Simulation summary

PBEsol on r2SCAN+rVV10 geometries predicts that a perovskite SrZrO₃ supercell of 8 formula units with 2 Sr replaced by Nd and another 1 Sr removed (lowest arrangement found, stress-free, space group Pm, pseudocubic axes a ≤ b ≤ c) (remark: not checked against measurements) has an average neodymium Born charge along a of 4.07 e, a mean Born effective charge Z*bb of Nd of 3.67 e, an average Born effective charge of Nd along the c axis of 3.80 e, an average strontium Born charge along a of 2.44 e, a mean Born effective charge Z*bb of Sr of 2.47 e and an average Born effective charge of Sr along the c axis of 2.57 e.